4H-SiC(000-1):H surface, neutral S atom on C's site, A_cell = 0.98 nm²
functional: r2SCAN+rVV10
Hirshfeld charge of the S atom (in the fifth atomic layer): 0.07 e